WO$_{3}$ (P2$_{1}$/c, no. 14), $\mathrm{Mo_{W}}$ defect, with the pure elements as reservoirs by rev-vdW-DF2 with HSE06 band edges (remark: not checked against measurements) → formation energy for E$_{F}$ in the middle of the band gap 0.98 eV, preferred defect charge q with the electron chemical potential at mid-gap 0.00 e
an isolated pair of neutral Ca and Tc atoms, lowest electronic state found, head-on collision, by centre-of-mass energy by scalar-relativistic MP2 (remark: not checked against measurements) → distance of closest approach at 30 eV 1.284 angstrom, distance of closest approach at 100 eV 1.026 angstrom, distance of closest approach at 300 eV 0.804 angstrom, distance of closest approach at 1000 eV 0.574 angstrom, distance of closest approach at 3000 eV 0.3931 angstrom
reaction cyclo[CH2CH2CH2CH2CH2CH2]* → cyclo[CH2CH2CH2CH2CH2CH]* + H* on Mo/N-terminated β-Mo2N(001) by harmonic transition-state theory on r2SCAN+rVV10//rev-vdW-DF2 (remark: the same calculation in rev-vdW-DF2 missed its lab check on barriers) → log10 of the rate constant of the forward reaction in s⁻¹ at 200 °C 5.6, log10 of the rate constant of the forward reaction in s⁻¹ at 300 °C 6.7, log10 of the rate constant of the forward reaction in s⁻¹ at 400 °C 7.5, base-10 logarithm of the per-site reverse rate constant in s⁻¹ at 300 °C and unit coverages 4.8, log10 of the reactive sticking coefficient at 300 °C -1.6
reaction WOCl4(g) + 4 SiH3N(CH3)2(g) → WSi2(s) + 3 CH3NCH2(g) + 2 SiCl2(g) + HCN(g) + CO(g) + 10 H2(g) by optB88-vdW//rev-vdW-DF2 (remark: this method missed its lab check, putting depositions too far uphill) → reaction energy without zero-point or thermal corrections 8.85 eV, reaction free energy at 200 °C with each gas at 1 bar -0.01 eV, reaction free energy at 300 °C with each gas at 1 bar -1.55 eV, reaction free energy at 400 °C with each gas at 1 bar -3.09 eV
α-cristobalite SiO2(101) with 4.9 single silanols per nm², C atom (bonded to H and 3 C; one of 3 alike) of intact adsorbed La(iPrCp)3, coverage 0.61 per nm² by r2SCAN ΔSCF on r2SCAN+rVV10 geometries (remark: not checked against measurements) → core-level C 1s binding-energy shift (relative to C bonded to H and 3 C in gaseous La(iPrCp)3) -0.52 eV, initial-state part of the C 1s shift (relative to C bonded to H and 3 C in gaseous La(iPrCp)3) -0.04 eV, final-state (screening) part of the C 1s shift (relative to C bonded to H and 3 C in gaseous La(iPrCp)3) -0.48 eV
Ga$_{2}$O$_{3}$ in the amorphous phase, O atom (of a hydroxyl; neighbours Ga at 1.90 Å (which has 4 O), Ga at 2.15 Å (5 O); H at 0.970 Å; 0.97 Å from the defect) at interstitial H (charge +1; as a hydroxyl; nearest metals Ga at 2.4 Å, Ga at 2.6 Å, Ga at 2.6 Å, Ga at 3.1 Å and Ga at 3.4 Å) by LAK with a full core hole on r2SCAN geometries (remark: such values missed their lab check; a learned potential made the glass; includes a lasting rearrangement of the glass) → O K-edge NEXAFS onset shift referenced to the same atom without the defect 1.49 eV, centre-of-gravity shift of the O K-edge absorption spectrum with respect to the same atom in the defect-free cell 0.49 eV
InGaZnO$_{4}$ in the amorphous phase, O atom (neighbours Ga at 1.88 Å (which has 5 O), Zn at 2.08 Å (4 O), In at 2.12 Å (5 O), Zn at 2.44 Å (5 O)), defect-free, quenched sample 7, 1 eV broadening, energy scale calibrated to ZnO's measured peak by r2SCAN with a full core hole (remark: not checked against measurements; a learned potential made the glass) → O K-edge absorption cross section at the 1st of 2 peaks 1.12 Mb, O K-edge absorption cross section at the 2nd of 2 peaks 0.81 Mb
the (011) twin boundary in MnP-type NiSi by DFT-PBEsol (remark: not checked against measurements) → work of separation into two free surfaces 3.47 J m-2
a free-standing (010) film of 6 cation layers cut from polar orthorhombic (Pca21) HfO2, polar axis c, with 1 × (O replaced by NH) on each face per 26 Å² cell by r2SCAN+rVV10 (remark: not checked against measurements) → surface stress along the 5.04 Å cell edge (tensile positive) 3.02 N/m, surface stress perpendicular to the 5.04 Å cell edge (tensile positive) 3.66 N/m, absolute shear surface stress along the 5.04 Å lattice vector 3.61 N/m
Si, $\mathrm{Mn_{i}}$-$\mathrm{B_{Si}}$, charge +1, spin 5/2, about C3v symmetry, nucleus: Mn with 1 B at 2.21 Å and 9 Si at 2.48 to 2.82 Å, part of the defect and with the most spin by PBEsol on HSE06 geometries (remark: transition-metal guests' couplings missed their lab check; the orbital term is left out, and may be large) → ⁵⁵Mn isotropic hyperfine coupling constant -65.9 MHz, A$_{aniso}$(⁵⁵Mn) (A∥ = A$_{iso}$ + 2A_aniso) -0.51 MHz
SiH2 adsorbed on hydroxylated anatase TiO2(001), with 4.7 terminal OH per nm², coverage 0.78 per nm², intact by r2SCAN+rVV10 (remark: the gap nearly closes, so it's sensitive to the cell and method; the real surface's reconstruction is left out; a bond of the surface opens) → total Bader charge summed over the adsorbate atoms, net of nuclear charge 1.68 e, vacuum energy level shift on adsorption -1.12 eV
wurtzite GaN (P63mc), As on N's site next to interstitial H, net spin 1 μB at charge 0 and 0 μB at charge -1, in a metastable form at charge 0 by r2SCAN + one-dimensional multiphonon theory with HSE06 coupling (remark: one charge is never the lowest (negative U); other routes probably dominate; such values missed their lab check badly, and real capture can be far faster) → hole trapping cross-section at 300 K, direct multiphonon mechanism, trap charge -1 before capture 1.4e-17 cm²
TiSi$_{2}$ (Cmcm, no. 63), $\mathrm{Ti_{Si}}$ defect, the 4c Si site whose nearest neighbor is Si at 2.51 Å by PBEsol + defect scattering theory (remark: not checked against measurements) → Tr(Δρ$_{0}$)/(3c) (c → 0) 72.5 μΩ cm per at.%
H-elimination step cyclo[CH(O)CHCHCHCHCH]* → cyclo[CCHCH(O)CHCHCH]* + H* on an Ir(211) slab by harmonic transition-state theory on optB88-vdW//rev-vdW-DF2 (remark: the same calculation in rev-vdW-DF2 missed its lab check on barriers) → log10 of the rate constant of the forward reaction in s⁻¹ at 200 °C 5.2, log10 of the rate constant of the forward reaction in s⁻¹ at 300 °C 6.6, log10 of the rate constant of the forward reaction in s⁻¹ at 400 °C 7.6, base-10 logarithm of the per-site reverse rate constant in s⁻¹ at 300 °C and unit coverages 8.1
the gas-phase dissociative electron attachment e⁻ + SiH2Me2 → SiHMe2⁻ + H by B2GP-PLYP-D3(BJ)//ωB97X-D3(BJ) (remark: not checked against measurements) → 0 K thermochemical limit for the reaction 3.06 eV
2H-MoSe$_{2}$:Ta (P63/mmc, 12.5% Mo-site substitution, [Ta] = 2.0×10²¹ cm⁻³), bulk layered crystal, periodic array of neutral dopants, at the undoped r2SCAN+rVV10 lattice, no spin-orbit coupling by LAK on r2SCAN+rVV10 geometries (remark: the same calculation in HSE06 missed its lab check) → calculated E$_{g}$(charged) − E$_{g}$(neutral) for the undoped host with as many holes in jellium 0.002 eV
polar orthorhombic (Pca21) Hf0.5Zr0.5O2 with Ge on 3.12% of the cation sites and Ti on 3.12% of the cation sites, stress-free, one quasi-random Hf15Zr15GeTiO64 cell, single domain, axis 1 the long one and 3 along the polarization as counted from fluorite by DFT-r2SCAN (remark: not checked against measurements) → piezoelectric constant e$_{33}$ -1.75 C m⁻², piezoelectric constant e$_{31}$ -2.95 C m⁻², piezoelectric constant e$_{32}$ -2.02 C m⁻², piezoelectric constant e$_{15}$ -0.54 C m⁻², piezoelectric constant e$_{24}$ 0.83 C m⁻²
cubic In$_{2}$O$_{3}$, $\mathrm{Hg_{In}}$ defect, in its lowest form at each charge by DFT-r2SCAN (remark: the supercell may bias an open shell's anisotropy; not checked against measurements) → lowest eigenvalue of the elastic dipole tensor in charge state 0 (positive for lattice expansion) 3.0 eV, P$_{2}$ (q = 0), elastic dipole tensor eigenvalue with P$_{1}$ ≤ P$_{2}$ ≤ P$_{3}$ (positive for expansion) 5.4 eV, largest eigenvalue of the defect force-dipole tensor at charge 0 (positive when the defect expands the lattice) 6.2 eV
wurtzite ZnO (P63mc), Cu on Zn's site next to a vacancy of Zn, charge -1, spin 1, about Cs symmetry, nucleus: O with 1 Cu at 1.93 Å and 3 Zn at 1.96 to 2.00 Å, 1.93 Å from the atom with the most spin by r2SCAN on HSE06 geometries → ¹⁷O nuclear quadrupole coupling e²Qq/h 1.01 MHz, integrated spin magnetization in the atom's Voronoi volume 0.101 electrons
BH$_{3}$* + F* → BH$_{2}$* + HF* over Mo(110) at an F precoverage of 7.1 per nm², 1.12 nm² cell by optB88-vdW//rev-vdW-DF2 (remark: the same calculation in rev-vdW-DF2 missed its lab check on clean surfaces' barriers; the layer rearranges into a higher form than its reference, and a lower one may exist) → activation energy relative to the separately adsorbed reactants 1.53 eV, ΔΔE_TS (covered − clean, each vs. gas phase) 0.68 eV
aqueous ligand substitution [WF$_{4}$(OH)(H$_{2}$O)] + HF → [WF$_{5}$(H$_{2}$O)] + H$_{2}$O by ωB97M-V/SMD//B3LYP-D4 with no outer waters (remark: not checked against measurements, and ωB97M-V/SMD's mean absolute error on binding constants is 8.1 log units) → base-10 logarithm of the equilibrium constant at 25 °C 1.6, standard Gibbs energy of reaction (Δ$_{r}$G°) at 25 °C -9.4 kJ mol⁻¹
bare Pt(111), reaction Hf(NMe2)4 → Hf(NMe2)3* + NMe2* (Hf(NMe2)4 = tetrakis(dimethylamido)hafnium) at a full inhibitor layer of aniline (bound by aniline → aniline*; 1.8 per nm²), 1.67 nm² cell by r2SCAN+rVV10 (remark: an unconfirmed saddle; the inhibitors move aside, over an unknown barrier) → atoms-in-molecules (AIM) charge of the reacting Pt atom at the transition state 0.15 e, atoms-in-molecules (AIM) charge of the reacting Hf atom at the transition state 2.40 e, atoms-in-molecules (AIM) charge of the reacting N atom at the transition state -1.03 e
N on O's site in amorphous Ga-Zn oxide (Ga:Zn = 1:1), at an O site originally bonded to Ga at 1.84 Å, Ga at 1.86 Å, Zn at 1.94 Å, Fermi level at the conduction band minimum, against ½N2 and ½O2 by DFT-r2SCAN (remark: a learned potential made the glass; not checked against measurements, and a related check on crystals missed; a single hole may be bound too weakly; one site in one model) → E$_{f}$ (q = 0) 4.43 eV
gaseous InHMe, name: hydrido(methyl)indium by ωB97X-D3(BJ) → zero-point energy 1.080 eV, minimum harmonic frequency ω$_{min}$ 69 cm⁻¹, maximum harmonic wavenumber ν̃_max 3176 cm⁻¹